First-principles data

r2SCAN meta-GGA predicts that Li12Mo5O17 [P-1] has a density of 4.60 g/cm³, an energy above competing phases of 51 meV/atom and a cohesive energy of 5.00 eV/atom. r²SCAN+rVV10 gives Ag8CoSn3Te4S8(111) [Fmm2, no. 42] a surface energy of 0.51 J/m2. G0W0 with spin-orbit coupling predicts that Ba3PdSb2 [Pnma, no. 62] has a calculated band gap of 0.72 eV. DD-r²SCANH with spin-orbit coupling gives wurtzite-stannite Cu2ZnGeS4 [Pmn21] an excess of the least direct gap over the band gap by DD-r2SCANH of 0.00 eV.